First-principles data

Q: What does r2SCAN+rVV10 give for antipolar o-HfO₂ (Pbca) with 6.25% Sc cation substitution compensated by 1.56% vacancies on the O sublattice (epitaxially strained to the (111) plane of the polar phase at -2% biaxial strain, in its own lowest-energy orientation, single Hf₃₀Sc₂O₆₃ SQS) (remark: not checked against measurements)?
A: The relative energy (polar Pca2_1 film = 0) is -24.9 meV per formula unit.